crystal & symmetry & case & theory & result \\
\hline
MnF2 & Pnma & - & r2SCAN+U & net magnetization 0.00 μ_B/atom \\
In$_5$As$_3$P$_2$ & No. 160 & - & r2SCAN+rVV10 & modulus of rigidity 31 GPa; Young's modulus E 79 GPa \\
NaCuO$_2$ & No. 38 & - & r2SCAN+U & net magnetization 0.00 μ_B/atom \\
Cu$_2$In$_3$Sn & No. 42 & - & PBEsol & density 8.46 g/cm³; energy above the convex hull of competing phases 15 meV/atom; D(E$_F$) 0.31 per eV per atom \\
TlPbCo$_2$GeO$_4$(PO$_4$) & No. 4 & - & r2SCAN+U & maximum local magnetic moment 2.53 Bohr magnetons; spontaneous magnetization 0.00 T; energy of the lowest non-ferromagnetic order relative to the ferromagnetic state -1.6 meV per magnetic atom \\
AlB2-type ZrB2 & P6/mmm & spin-orbit: if heavy & r²SCAN & minimum over directions of the phonon-limited resistivity ρ at room temperature (r2SCAN, with SOC correction if any) 4.84 μΩ·cm; maximum-to-minimum directional resistivity ratio from r2SCAN with any spin-orbit coupling correction 1.23; Ziman resistivity ρ$_e$-ph at T = 77 K (r²SCAN plus SOC correction, if any) 0.25 μΩ·cm; phonon-limited TCR at room temperature 0.518 % per K; Drude momentum relaxation time of electrons at room temperature in r2SCAN, with any spin-orbit coupling correction included 46.1 fs; r2SCAN plasma energy including any spin-orbit correction 4.54 eV \\
Na2W2O7 & Cmce & - & r²SCAN & density 5.53 g/cm³; energy above the convex hull of competing phases -3 meV/atom; cohesive energy E$_c$ 5.79 eV per atom \\
W$_2$CuGaAl$_4$ & No. 115 & - & r²SCAN & net magnetization 0.00 μ_B/atom \\
Ag$_2$MgF$_8$ & No. 14 & - & HSE06 with independent particles & independent-particle optical dielectric constant from the HSE06 band structure 2.93 \\
TlAsO2 & Pbcm & - & Meep, on r2SCAN with the gap of HSE06 & extinction ratio of the wire grid at 248 nm 32.2 dB; 248 nm transmittance as a wire-grid polarizer 42 % \\
Sc$_2$Ti$_3$B$_{10}$ & No. 191 & spin-orbit: if heavy & r²SCAN & phonon-limited electrical resistivity at room temperature in the lowest-resistivity direction 8.63 μΩ·cm; Ziman resistivity ρ$_e$-ph at T = 77 K (r²SCAN plus SOC correction, if any) 0.21 μΩ·cm; d ln ρ$_e$-ph/dT at room temperature (r2SCAN, SOC-corrected where applicable) 0.560 % per K; Drude momentum relaxation time of electrons at room temperature in r2SCAN, with any spin-orbit coupling correction included 25.2 fs; r2SCAN plasma energy including any spin-orbit correction 4.53 eV; r2SCAN square-wire resistivity ρ (w = 8 nm, T = 300 K, any SOC correction included) 21.0 μΩ·cm \\
RbScO2 & P63/mmc & - & r²SCAN & modulus of rigidity 63 GPa; Young's modulus E 158 GPa \\
MnCo$_2$Pt & No. 187 & - & r²SCAN & density 11.72 g/cm³; energy above the convex hull of competing phases 380 meV/atom; cohesive energy E$_c$ 4.59 eV per atom; D(E$_F$) 0.91 per eV per atom \\
LiPd$_2$Be$_{15}$ & No. 156 & (02-21) surface plane & r²SCAN & specific surface energy 2.11 J m⁻² \\
Ba3Hf4Ta4O21 & Cmcm & - & r²SCAN & net magnetization 0.00 μ_B/atom \\
TiAuGa & No. 160 & - & r²SCAN & incompressibility 130 GPa \\